[SevenNet-l3i5 (machine-learned potential)] CrGeO4 (Cmmm): minimum optical phonon frequency ω_min at the Γ point (imaginary modes negative) = 143.2 cm-1
[PET-MAD-S 1.6 (machine-learned potential)] PbSiGe₂ (No. 160): minimum optical phonon frequency ω_min at the Γ point (imaginary modes negative) = 48.34 cm-1
[PBE] Ge₇Si (No. 38), shear strain of +2.25% between the [001] and [100] directions: minimum optical phonon frequency ω_min at the Γ point (imaginary modes negative) = 58.81 cm-1
[Stillinger-Weber (force field)] WMoS₄, freestanding sheet, with the lattice vectors of WMoSe₄: minimum optical phonon frequency ω_min at the Γ point (imaginary modes negative) = 134.4 cm-1
[MACE-MPA-0+D3(BJ) (machine-learned potential)] CdInAlO₄ (No. 160): minimum optical phonon frequency ω_min at the Γ point (imaginary modes negative) = 70.77 cm-1
[PET-OMat-S (machine-learned potential)] CoAgCu₄ (No. 8): minimum optical phonon frequency ω_min at the Γ point (imaginary modes negative) = 112.6 cm-1
[MACE-MPA-0 (machine-learned potential)] K₂BiNbO₆ (No. 25): minimum optical phonon frequency ω_min at the Γ point (imaginary modes negative) = -169.3 cm-1
[SevenNet-0+D3(BJ) (machine-learned potential)] CaPbF₄ (No. 129): minimum optical phonon frequency ω_min at the Γ point (imaginary modes negative) = -104.1 cm-1
[PET-MAD-S 1.6 (machine-learned potential)] Sc₂AgCu (No. 99): minimum optical phonon frequency ω_min at the Γ point (imaginary modes negative) = 116.6 cm-1
[PET-OMat-S (machine-learned potential)] LiRhAl2 (Fm-3m): minimum optical phonon frequency ω_min at the Γ point (imaginary modes negative) = 200.3 cm-1
[PBE] LaTiO2S (P4/mmm): minimum optical phonon frequency ω_min at the Γ point (imaginary modes negative) = -127.8 cm-1
[PBEsol] thorium oxide selenide (ThOSe) (No. 129), with the lattice vectors of ThOTe: minimum optical phonon frequency ω_min at the Γ point (imaginary modes negative) = 72.35 cm-1
[PBE] indium(II) telluride-I (remark: doubtful): minimum optical phonon frequency ω_min at the Γ point (imaginary modes negative) = -87.31 cm-1
[PBE] Ti₂SiGe (No. 10), biaxially strained by +3% in the (001) plane, cell otherwise fixed: minimum optical phonon frequency ω_min at the Γ point (imaginary modes negative) = 58.28 cm-1
[GFN1-xTB (tight binding)] WMoS₂Se₂ (No. 187), 4 GPa: minimum optical phonon frequency ω_min at the Γ point (imaginary modes negative) = 37.20 cm-1
[PBE] SrHgPCl (Pmm2): minimum optical phonon frequency ω_min at the Γ point (imaginary modes negative) = 32.88 cm-1
[PET-OMat-S (machine-learned potential)] ScInN₂ (No. 156): minimum optical phonon frequency ω_min at the Γ point (imaginary modes negative) = 121.3 cm-1
[SevenNet-l3i5 (machine-learned potential)] ThB12 (Fm-3m), at 10 GPa: minimum optical phonon frequency ω_min at the Γ point (imaginary modes negative) = 162.1 cm-1
[PBE] Al₄Sb₃As (No. 38), -0.8% isotropic strain within the (001) plane: minimum optical phonon frequency ω_min at the Γ point (imaginary modes negative) = 49.18 cm-1
[PBE+D3(BJ)] Bi3SbSe3Te3 (Pm): minimum optical phonon frequency ω_min at the Γ point (imaginary modes negative) = 36.20 cm-1
[PBEsol] NaRbAu₂ (No. 225): minimum optical phonon frequency ω_min at the Γ point (imaginary modes negative) = 40.63 cm-1
[PET-OMat-S (machine-learned potential)] InAl4GaN6 (P3m1): minimum optical phonon frequency ω_min at the Γ point (imaginary modes negative) = 76.56 cm-1
[PET-OMat-S (machine-learned potential)] AgCuCo (P3m1) (remark: not the ground state): minimum optical phonon frequency ω_min at the Γ point (imaginary modes negative) = 73.45 cm-1
[SevenNet-l3i5 (machine-learned potential)] GeHfO4 (Cmmm), -2.4% uniaxial strain along [001], other dimensions held: minimum optical phonon frequency ω_min at the Γ point (imaginary modes negative) = 136.7 cm-1